First-principles data

We ran PBE on Ti3Pt3Ge2Si [P3m1] (-0.5% biaxial strain in the (0001) plane) and found that its strain energy per atom is 0.800 meV/atom and its average in-plane normal stress (+ tensile, − compressive) is -1.468 GPa. When Mo2Se3Te [P-3m1] (P-3m1 order with 24% unlike pairs) is calculated with PBE+D3(BJ), the cell volume per atom is 21 Å³/atom. We ran PBEsol on ordered SnS0.5Te0.5 [Cm] (under uniaxial strain of -1% in the [100] direction) and found that its maximum first-shell bond length around tellurium is 3.119 Å and its mean ε_trans is 0.331 %. We ran PBE+D3 on Ag2CuSn [Pmm2] (ε_biax = +1% in the (010) plane) and found that its N(E) within ~0.2 eV of EF is 0.265 states/eV per atom and its average in-plane normal stress (+ tensile, − compressive) is 1.319 GPa. When LaAl3O6 [R3] is calculated with PBE+D3 (remark: doubtful: it includes the strain energy of another functional's geometry), the E_f is -3.1 eV atom⁻¹. When PtPdNi2Si4 [Pm] (+1.6% biaxial strain in the (001) plane) is calculated with r2SCAN, the N(E) within ~0.2 eV of EF is 0.239 states/eV per atom. When ordered Na0.75Li0.25Cl0.75I0.25 [R3m] (ε_biax = -1% in the (0001) plane) is calculated with PBEsol, the cell volume per atom is 23 Å³/atom. When HfSTe [P-6m2] is calculated with LDA, the N(E) within ~0.2 eV of EF is 0.537 states/eV per atom. We ran r2SCAN on Al3AsSb2 [P3m1] (remark: doubtful: it includes the strain energy of another functional's geometry) and found that its E_f is -0.3 eV atom⁻¹. When PdHgP4 [Pc] is calculated with PBEsol, the average Hg-site bond length (5 nearest neighbors) is 2.662 Å. We ran PBEsol on Pt3Fe2Ni [Pmm2] and found that its E_f is -0.2 eV atom⁻¹. When TiVO3 [R-3] (ε_biax = +1% in the (11-20) plane) is calculated with PBE, the unit cell dimension c is 14.20 Å, the density ρ is 4.659 g/cm³, the mean nearest-neighbour distance is 1.963 Å, the distance from vanadium to the closest atom in its first coordination shell is 2.064 Å, the maximum first-shell bond length around vanadium is 2.082 Å and the lattice strain perpendicular to the (11-20) planes is -1.009 %. When HfVSSe3 [P3m1] (under uniaxial strain of +1% in the [1-100] direction) is calculated with vdW-DF2, the N(E) within ~0.4 eV of EF is 0.449 states/eV per atom, the spin polarization near the Fermi level is 67.65 % and the largest on-site spin moment is 1.401 μB. We ran rVV10 on SbNiS3 [C2/m] (under 3 GPa) and found that its N(E) within ~0.2 eV of EF is 0.459 states/eV per atom. When Pd2B [I4/mcm] is calculated with PBE (remark: doubtful: it includes the strain energy of another functional's geometry), the E_f is -0.1 eV atom⁻¹. We ran rev-vdW-DF2 on GeReSe4 [P3m1] (under 0.5 GPa) and found that its N(E) within ~0.2 eV of EF is 0.628 states/eV per atom, its spin polarization near the Fermi level is 55.06 % and its largest on-site spin moment is 0.682 μB. We ran GFN1-xTB (tight binding) on wurtzite boron monophosphide (ε_biax = +0.5% in the (0001) plane) and found that its hole effective mass (harmonic mean over directions) is 0.289 m_e, its strain energy per atom is 0.786 meV/atom and its average in-plane normal stress (+ tensile, − compressive) is 2.088 GPa. When ordered Ga0.6Al0.4Sb [R3m] is calculated with PBE, the cell volume per atom is 30 Å³/atom. We ran HSE06 on LaSc2LuO6 [R3] (with the lattice vectors of LaSc2BiO6) and found that its calculated band gap is 5.7 eV. We ran revPBE on PbHg2SSe2 [P-3m1] and found that its cell volume per atom is 26 Å³/atom. We ran r²SCAN+SOC on Au2AgSn3 [P-3m1] and found that its N(E) within ~0.4 eV of EF is 0.330 states/eV per atom. We ran PBE on iron mononitride [Fm-3m] (remark: not the ground state) and found that its Fermi-surface average of vF is 2.812 10⁵ m/s and its spin polarization near the Fermi level is -49.72 %. We ran r2SCAN on ordered Ba0.5Sr0.5ZrO3 [Imm2] (under 16 GPa) and found that its lattice parameter a is 5.714 Å, its cell parameter along the b axis is 8.036 Å, its unit cell dimension c is 5.775 Å, its density ρ is 6.305 g/cm³, its mean nearest-neighbour distance is 2.140 Å and its distance from strontium to the closest atom in its first coordination shell is 2.455 Å. We ran GFN1-xTB (tight binding) on titanium(IV) oxide [P6_222] and found that its relative energy E_rel (reference: P3121 structure) is 0.00 meV/atom. When SiGe2N4 [I-42d] (ε_biax = -1% in the (001) plane) is calculated with PBEsol, the cell volume per atom is 11 Å³/atom. When ordered Ga0.5Al0.5Sb [P-4m2] is calculated with AM05, the frequency of the lowest Γ-point optical mode (negative values denote imaginary frequencies) is 58.74 1/cm. We ran PBE on PtAg2 [I4/mmm] and found that its cell volume per atom is 17 Å³/atom. We ran PET-OMat-S (machine-learned potential) on TiNiCuAl [P4mm] and found that its elastic stiffness c44 is 90.02 GPa and its Poisson's ratio (Hill) is 0.393. When Os4Cd3Si3 [C2/m] is calculated with LDA (remark: doubtful: the average over energy may be far from the value at the Fermi level itself, and can even change the other way), the N(E) within ~0.2 eV of EF is 0.710 states/eV per atom. When ordered Sc1.5Al0.5BN3 [Amm2] is calculated with rev-vdW-DF2, the density ρ is 3.228 g/cm³, the mean nearest-neighbour distance is 1.711 Å, the lattice parameter a is 5.378 Å, the cell parameter along the b axis is 2.897 Å, the unit cell dimension c is 17.66 Å and the average Sc-site bond length (3 nearest neighbors) is 2.026 Å. We ran PBE on HfNi2Si2 [I4/mmm] (ε_biax = +2.4% in the (001) plane) and found that its cell volume per atom is 14 Å³/atom. When SbAuNiSn [P3m1] is calculated with PBE, the frequency of the lowest Γ-point optical mode (negative values denote imaginary frequencies) is 70.98 1/cm.